DFT results

STeTl [P1] by DFT-r2SCAN → V/N 31.9 Å3/atom